Simulation summary

Calculations on the vacancy left by removing a top Ga atom (originally bonded to 5 F) and 3 F on GaF₃ in the amorphous phase (A = 1.39 nm² per surface cell) with r2SCAN+rVV10 (remark: not checked against measurements; one site of one small amorphous model) yield a change in energy once the other metal atoms can change sites of -0.14 eV.